Within r2SCAN-L, a Te-for-S substitution (site 1 of 3) in ordered Cd₀.₆₂₅Zn₀.₃₇₅S₀.₃₇₅Se₀.₆₂₅ in P3m1 (site fraction 1/9) (remark: doubtful: it includes the strain energy of another functional's geometry) is found to have a substitution energy of 0.35 eV. A Pb-for-Cu substitution in Cu₂GeS₃ in Imm2 (site fraction 1/10) was studied in vdW-DF2 (remark: doubtful: it includes the strain energy of another functional's geometry), where its substitution energy equals 0.57 eV. Within vdW-DF2, a Pd-for-Pt substitution (next to 2 Co, 4 Fe, 2 Ni and 4 Pt) in Co₂Fe₄Ni₅Pt₅ in Amm2 (site fraction 1/10) (remark: doubtful: it includes the strain energy of another functional's geometry) is found to have a substitution energy of 0.18 eV. A Pt-for-Ag substitution (6-fold site) in Ag₅Y in F4̄3m (site fraction 1/20) was studied in PET-OMat-S (machine-learned potential), where its substitution energy equals -0.92 eV.